Computed values

formula & space group & system & functional & result \\
\hline
ThZr$_2$O$_6$ (001) surface & #2 & - & r²SCAN & ionisation energy 6.07 eV \\
Ba$_4$Fe$_3$Ti(SO$_4$)$_8$ & #2 & - & r2SCAN+U & bulk modulus B$_0$ 39 GPa \\
Sc3GeN2 & P63/mmc & (10-10) surface & r²SCAN & E$_{surf}$ 1.38 J m⁻² \\
Ti$_3$Ta$_2$WO$_{14}$ (001) surface & #11 & - & band alignment in G0W0 (on r2SCAN's bands) & quasiparticle ionisation energy (IE) from G_0W_0 9.71 eV; EA (G0W0) 6.99 eV \\